Computed values

| Compound | Space group | Case | Theory | Remark | Result |
|---|---|---|---|---|---|
| amorphous Al2O3 between Pt(111) electrodes | - | Al atom (bonded to 6 O at 1.86 to 2.12 Å; 3.4 Å into the amorphous Al2O3 from the electrode's outer plane) in a stack | PBEsol ΔSCF on r2SCAN geometries | atoms' shifts narrowly missed their lab check; one small model of the interface; the shift's zero is unsure by a few tenths of an eV; the frozen core made Al's shifts 12% off in test molecules | core-level Al 2p binding-energy shift (relative to the mean line 3 to 5.5 Å from the metal in the amorphous Al2O3) 0.31 eV; initial-state part of the Al 2p shift (relative to the mean line 3 to 5.5 Å from the metal in the amorphous Al2O3) 0.40 eV; final-state (screening) part of the Al 2p shift (relative to the mean line 3 to 5.5 Å from the metal in the amorphous Al2O3) -0.09 eV |
| the gas-phase reaction SiCl3(CH2CH2CH3) + Si(OH)3(Si(OH)3) → Si(OH)3(SiCl2(CH2CH2CH3)) + SiCl(OH)3 | - | second reactant: a molecular model of an oxygen vacancy, which is an Si-Si bond; surface modeled: silica | ωB97M-V//ωB97X-D3(BJ) | not checked against measurements | reaction enthalpy at 298 K -16.5 kJ/mol; Gibbs energy of reaction at 100 °C and 1 bar -17.0 kJ/mol; Gibbs energy of reaction at 200 °C and 1 bar -17.2 kJ/mol; Gibbs energy of reaction at 300 °C and 1 bar -17.3 kJ/mol; Gibbs energy of reaction at 400 °C and 1 bar -17.5 kJ/mol |
| initially bare monoclinic HfO2(-111), then modified (O replaced by 2 Cl: 0.8 per nm²) | - | recoil ejection of Cl from the surface, kick along the outward normal to the Cl atom, which has 2 Cl-Hf bonds to the surface and lies 0.20 Å below the highest atom, 1.31 nm² cell at 0 K | r2SCAN molecular dynamics | not checked against measurements; the fragment may still share charge with the slab where its flight was stopped | threshold recoil energy 6.40 eV; ratio of the threshold recoil energy to the frozen-atom removal energy 1.12 |
| clean (100)-oriented TiN surface | - | reaction Ru(dmbd)(CO)3 → Ru(dmbd)(CO)2* + CO* (Ru(dmbd)(CO)3 = tricarbonyl(2,3-dimethylbutadiene)ruthenium) at a full inhibitor layer of butylphosphonic acid (bound by BuPO3H2 → PC4H10O3* + ½ H2; 5.6 per nm²), less one molecule per cell,, 1.78 nm² cell | r2SCAN+rVV10 | not checked against measurements; from a constrained structure, not a true saddle | transition-state energy (relative to the separated reactants) 3.93 eV; shift of the transition-state energy by the inhibitor (inhibited less uninhibited surface, each at its best site) 4.93 eV |
| gas-phase reaction Mo(CH2CHCH2)4 → Mo(CH2CHCH2)3 + CH2CHCH2 | - | - | r2SCAN-D4//PBE0-D3(BJ) | not checked against measurements | reaction enthalpy at 298 K 173.0 kJ/mol |
| gas-phase reaction Sn(NMe2)3(OH) → Sn(NMe2)3 + OH | - | - | PBE0-D3(BJ) | - | Sn-O distance to the leaving ligand in the reactant 1.973 Å; total Wiberg-Mayer bond order to the leaving ligand 0.71; relaxed force constant of the bond that breaks 308 N/m; Bader charge on the leaving ligand in the reactant -0.65 e; electronic dissociation energy to unrelaxed fragments 390 kJ/mol |
| amorphous InGaZnO4 generated with a cooling rate of 270 K/ps | - | O atom (bonded to 4 In at 2.07 to 2.28 Å), defect-free, quenched sample 7 | HSE06 on r2SCAN geometries | such values missed their lab check; a learned potential made the glass | quadrupole coupling C_Q of ¹⁷O 2.84 MHz |
| gaseous NiH(dmap)⁺ | - | doublet, cation of: (1-dimethylamino-2-propoxo)hydridonickel | PBE0-D3(BJ)//ωB97X-D3(BJ) | - | electronic energy of the quartet relative to the doublet 0.38 eV |
| single Ni adatom on suspended graphene with one C vacancy, biaxially stretched by 4% | - | at the transition state for passing through | r2SCAN+rVV10 | - | distance from the sheet's mid-plane 0.00 Å; Bader charge of Ni 0.57 e; Hirshfeld moment of Ni 0.21 μB; net spin moment 0 μB; shortest Ni-C distance 1.75 Å; deformation energy of the sheet 0.47 eV |
| wurtzite GaN with Li on 2.08% of the cation sites and Ti on 4.17% of the cation sites | - | stress-free, one quasi-random Ga45Ti2LiN48 cell | HSE06 | this method missed its lab check | calculated band gap (counting any defect levels) 2.9 eV |
| Ru(0001) with a quarter monolayer of atomic oxygen adsorbed at hcp hollows in a (2×2) arrangement | - | surface Ru atom (bonded to 2 H, O and 9 Ru; 1.1 Å below the adsorbate-free surface's top heavy atom) beside reacted AsH3 (split into As (on Ru) and 3 × H (on Ru)), coverage 0.99 per nm² | r2SCAN ΔSCF on r2SCAN+rVV10 geometries | its lab check passed, but had no case like this; other products may be lower | core-level Ru 3d5/2 binding energy (from the Fermi level, calibrated to one measured line) 280.00 eV; core-level Ru 3d5/2 binding-energy shift (relative to the substrate's own line) 0.01 eV; initial-state part of the Ru 3d5/2 shift (relative to the substrate's own line) 0.13 eV; final-state (screening) part of the Ru 3d5/2 shift (relative to the substrate's own line) -0.12 eV |
| D022 tantalum trialuminide | I4/mmm, #139 | D022 structure | r2SCAN + Boltzmann transport | this method missed its lab check | phonon-limited resistivity at 673 K (along a) 49.8 μΩ cm; phonon-limited resistivity at 673 K (along c) 43.4 μΩ cm; phonon-limited resistivity at 673 K (averaged over directions) 47.5 μΩ cm |
| the reaction Al(N(CH3)2)3F* → Al(N(CH3)2)2F* + N(CH3)2* on Al-terminated RuAl(100) | - | - | RPBE//rev-vdW-DF2 | - | activation barrier from the adsorbed reactant 0.51 eV |
| silicon nitride (Si3N4) | P63/m, #176 | β-Si3N4-type structure, in tension along [0001], other stresses relaxed | r²SCAN | - | shortest Si-N distance (among the unstrained crystal's neighbours, at the highest stress) 1.71 Å; longest Si-N distance (among the unstrained crystal's neighbours, at the highest stress) 1.93 Å |
| an O vacancy near the interface of amorphous HfO2 on amorphous InGa3Zn2O8 | - | 1.7 Å into the amorphous InGa3Zn2O8 from interface 2, at a site bonded to 2 Ga + 1 In + 1 Zn, Fermi level at the VBM of amorphous InGa3Zn2O8, against O2 molecules | r²SCAN | one site in one model; includes a wider rearrangement of the stack; not checked against measurements | formation energy (charge 0) 3.84 eV |
| O_i defect in amorphous In-Ga-Zn oxide, cation ratio In:Ga:Zn = 1:1:2 | - | at a site where it rests at charge 0 as a peroxide ion, with O bonded to Ga at 1.93 Å, In at 2.19 Å, and O bonded to In at 2.07 Å, Zn at 2.20 Å, Fermi level at the conduction band minimum, against ½O2 | r²SCAN | a learned potential made the glass; not checked against measurements, and a related check on crystals missed; one site in one model | formation energy (charge 0) 0.95 eV; formation energy (charge -2) -0.59 eV |
| (110) facet of MgF2 | - | reaction Mg(NMe2)* + F* + Ga(NMe2)3(g) → Mg(NMe2)2* + GaF(NMe2)2(g) at a top Mg atom (originally bonded to 5 F), 1.58 nm² cell | rev-vdW-DF2//r2SCAN+rVV10 | not checked against measurements; a state may be metastable | reaction energy of the ligand's uptake 1.97 eV |
| 2H-molybdenum disulfide | - | Cl_S–H_i center, 2H polytype, at the measured lattice, charge 0, Cs symmetry, local vibrational mode: the 4th highest of 5, mostly of atoms other than the defect's H, in a phonon gap | r²SCAN | its lab check passed, but had no case like this | isotope shift of the harmonic wavenumber (³⁷Cl in place of ³⁵Cl at a Cl 1.86 Å from the defect's H) -4.3 cm-1 |
| Si(100)-(2×1), with one OH and one H on each dimer, and every OH on the same side of the row | - | Hf atom (bonded to 4 Br, and to O of the surface) of intact adsorbed HfBr4, coverage 0.85 per nm² | PBEsol ΔSCF on r2SCAN+rVV10 geometries | its lab check passed, but had no case like this; its calibration, in a metal, may not carry over; less sure, as electrons probably drifted into a level that the hole pulls down; less sure for a transition metal in a compound | core-level Hf 4f7/2 binding energy (from the vacuum level of the adsorbate-free surface, calibrated to one measured line) 21.43 eV |
| Hf–H bond cleavage HfH* → Hf* + H* on the Hf/N-terminated (100) face of HfN | - | - | optB88-vdW//rev-vdW-DF2 | this method puts whole depositions too far uphill; the program warned about an electronic state | reaction energy (each species adsorbed separately) 0.62 eV |
| Si dangling bond (backed by three N) with P in place of the Si near the interface of Si3N4 on the polar faces of GaN | - | 1.0 Å into the amorphous Si3N4 from interface 2, the N face, (000-1), of GaN against Si3N4 | HSE06 | one site in one model | net spin moment (charge state +1) 1 μB; length of the P atom's shortest bond, to N (charge state +1) 1.654 Å; intrinsic atomic orbital (IAO) charge of the P atom (charge state +1) 1.39 e; largest Hirshfeld spin of one atom, on P (charge state +1) 0.50 μB |
| thermal ALD of TaSi2 on Si-terminated TaSi2(10-12) from TaCl5, then SiCl4, then H2 | - | doses: 10 Pa for 2 s then 100 Pa for 10 s then 100 Pa for 10 s, with 5 s purges | a mean-field microkinetic model on rev-vdW-DF2 (worse than guessing on published processes) | this model missed its lab check; some by-products' volatility is assumed; no growth of TaSi2; that may be false, as this functional puts deposition too far uphill | net Si growth per cycle (300 °C) 0.11 atoms/nm²; net Ta growth per cycle (300 °C) 0.058 atoms/nm² |
| cubic dysprosium oxide | - | point defect W_Dy, on the 8a site with 6 O neighbours at a mean 2.28 Å | r2SCAN with HSE06 band edges | - | highest stable charge 3 e |
| non-crystalline Al2O3 with 7.2 surface OH groups per square nanometer | - | MoCl5 adsorbed on a full inhibitor layer of CF3COOH (bound by CF3COOH + OH* → C2O2F3* + H2O; 3.6 per nm²), 1.11 nm² cell, gas at 10 Pa | transition-state theory on rev-vdW-DF2//r2SCAN+rVV10 | not checked against measurements; one patch of a glass that a learned potential made; the slab has a lower form; with estimated vibrations | log10 of the equilibrium fractional coverage by the intact molecule, ignoring reactions (400 °C) -11.8 |
| gas-phase reaction Zr(SiH3)Cl3 → ZrCl3 + SiH3 | - | - | r2SCAN-D4//PBE0-D3(BJ) | not checked against measurements | bond dissociation enthalpy at 298 K 217.5 kJ/mol |
| gas-phase electron-impact dissociative ionization CHFBr2 + e⁻ → F⁺ + CHBr2 + 2e⁻ | - | - | B2GP-PLYP-D3(BJ)//ωB97X-D3(BJ) | this method's mean absolute error is over its lab check's limit | thermochemical threshold energy at 0 K 21.87 eV |
| amorphous oxide with a metal composition of In:Ga:Zn = 1:3:6 | - | O atom (bonded to 1 In, 1 Ga and 1 Zn; 3.91 Å from the defect) at an O vacancy holding two H (charge +2; as one H on metal and a hydroxyl; the missing O was bonded to 1 In, 1 Ga and 1 Zn; nearest metals Ga at 2.1 Å, Zn at 2.5 Å, In at 2.7 Å, Zn at 3.3 Å and Ga at 3.5 Å) | r²SCAN | not checked against measurements; a learned potential made the glass; without the cell's charged background, about 0.2 eV higher per unit of positive charge; with the core hole its sign may differ | initial-state O 1s binding-energy shift (relative to its element's mean in the defect-free film) 0.27 eV; initial-state O 1s binding-energy shift (relative to the same atom without the defect) 0.25 eV |
| Al(CH3)F* dissociation into AlF* and CH3* on the Al/Ni-terminated NiAl(110) surface | - | - | r2SCAN+rVV10//rev-vdW-DF2 | the same calculation in rev-vdW-DF2 missed its lab check | activation barrier from the adsorbed reactant 0.92 eV |
| SiH3(NiPr2) adsorbed on non-crystalline SiO2 after drying, with strained, exposed Si atoms and 1.4 free OH per square nanometre | - | coverage 0.69 per nm², reacted: split into SiC6H16N (on O) and H (on Si), 1 Si-H bond opened | r2SCAN+rVV10 | this method missed its lab check; one small patch, and a learned potential made the glass; the surface is metastable, as it has a lower form; other products may be lower | reactive adsorption energy from the gas (negative if exothermic) -3.39 eV |
| amorphous oxide with a metal composition of In:Ga:Zn = 1:3:2 | - | O atom (bonded to 2 Ga and 1 Zn; 2.69 Å from the defect) at interstitial H (charge -1; as H on metal; nearest metals Ga at 1.5 Å, Zn at 2.5 Å, In at 2.5 Å, Ga at 3.0 Å and Zn at 3.4 Å) | r²SCAN | not checked against measurements; a learned potential made the glass; usually not the lowest form at this charge; without the cell's charged background, about 0.2 eV higher per unit of positive charge; with the core hole its sign may differ | initial-state O 1s binding-energy shift (relative to its element's mean in the defect-free film) -0.45 eV; initial-state O 1s binding-energy shift (relative to the same atom without the defect) -0.23 eV |
| threefold-coordinated Si atom bonded to two O and one Si near the interface of SiO2 on Si0.75Ge0.25(110) strained to the in-plane lattice constant of Si | - | 1.4 Å into the amorphous SiO2 from interface 1, total charge +1, reaction: Si-H + H on an anion → bare Si + H2 | r2SCAN + transition-state theory with a kT/h prefactor | one path at one site in one model; the same calculation in HSE06 missed its lab check | log10 of the zero-point-corrected forward rate per second (at 125 °C) 10.6; log10 of the zero-point-corrected forward rate per second (at 400 °C) 11.8; log10 of the zero-point-corrected reverse rate per second (at 125 °C) 9.2; log10 of the zero-point-corrected reverse rate per second (at 400 °C) 11.0 |
| a Ga dangling bond (backed by three N) with Si in place of the Ga near the interface of Al2O3 on Al0.25Ga0.75N(0001) | - | 0.8 Å into the Al0.25Ga0.75N from interface 1, the Ga face, (0001), of Al0.25Ga0.75N against Al2O3 | HSE06 | one site in one model; this method missed its lab check | isotropic Si-29 hyperfine coupling of the atom with the most spin (charge state +1) -761.7 MHz |